Simulation summary

1. Cl transport along the (11-22)/[1-100] symmetric tilt grain boundary in hexagonal close-packed Ru: r²SCAN (remark: this method missed its lab check) Em(Cl_Ru–V_Ru) along [1-100] 2.94 eV, Em(Cl_Ru–V_Ru) along [11-2-3] 2.22 eV, Cl interstitial(cy) migration barrier along [1-100] 2.08 eV, Cl interstitial(cy) migration barrier along [11-2-3] 1.39 eV
2. the gas-phase dissociative electron attachment e⁻ + PCl2(NHtBu) → PCl(NHtBu)⁻ + Cl: CCSD(T)//ωB97X-D3(BJ) (remark: not checked against measurements) 0 K thermochemical threshold energy 2.14 eV
3. clean Cu(100) surface, O atom (bonded to 2 H, and to Cu of the surface) of intact adsorbed H2O, coverage 0.99 per nm²: RPBE ΔSCF on r2SCAN+rVV10 geometries (remark: not checked against measurements) EB(O 1s) + Φ(adsorbate-free surface) − EB(O 1s of O bonded to 2 H in gas-phase H2O) -2.24 eV
4. gaseous MnCp(C2H4)(CO)2, name: dicarbonyl(cyclopentadienyl)(ethylene)manganese: binary-encounter-Bethe (BEB) theory on Hartree-Fock orbitals with an ωB97M-V threshold (remark: not checked against measurements) total electron impact ionisation cross-section at 8 eV 0.0597 Å², total electron impact ionisation cross-section at 10 eV 0.491 Å², total electron impact ionisation cross-section at 12 eV 1.47 Å², total electron impact ionisation cross-section at 15 eV 3.15 Å², total electron impact ionisation cross-section at 20 eV 7.27 Å², total electron impact ionisation cross-section at 30 eV 14.7 Å²
5. amorphous oxide with a metal composition of In:Ga:Zn = 2:3:1, O atom (neighbours Ga at 1.85 Å (which has 4 O), Ga at 1.86 Å (4 O), In at 2.13 Å (5 O); 3.92 Å from the defect) at an O vacancy (charge 0; the missing O was bonded to 1 In and 3 Ga; nearest metals In at 1.8 Å, Ga at 2.0 Å, Ga at 2.3 Å, Ga at 2.3 Å and Zn at 3.5 Å), 1 eV broadening, energy scale calibrated to ZnO's measured peak: r2SCAN with half a core hole (remark: such values missed their lab check; a learned potential made the glass) O K-edge absorption threshold (taken at a cross-section of 0.25 Mb) 532.70 eV, centroid energy of the O K-edge absorption spectrum between 528 and 548 eV 538.93 eV, O K-edge XANES peak energy (peak 1 of 2) 536.8 eV, energy of the 2nd of 2 maxima in the oxygen K-edge X-ray absorption spectrum 538.3 eV
6. bare GaN(10-10), ordered monolayer of the thiol C11H25NS (R-SH → RS* + H*, R = 11-aminoundecyl, H* on a surface anion): r2SCAN+rVV10 on rev-vdW-DF2 geometries (remark: not checked against measurements; a small difference, which magnifies errors) ΔE per added molecule (2.43 → 3.04 molecules/nm², ΔE < 0 favorable) -4.1 eV, ΔE per added molecule (3.04 → 4.06 molecules/nm², ΔE < 0 favorable) -4.0 eV
7. ordered Hf0.5Zr0.5O2 (P21), strontium-for-zirconium substitution, an ordered alloy: DD-RSH-CAM (remark: a further charge may be stable) highest stable charge state 0.00 e, lowest value of q among the stable charge states -2 e
8. Pd_i in amorphous HfO2, charge 0, mean over cells: r2SCAN+rVV10 on r2SCAN geometries (remark: not checked against measurements; a learned potential made the glass; may be too low, as a lower state was found) migration barrier over 10 Å from the lowest-energy site 2.46 eV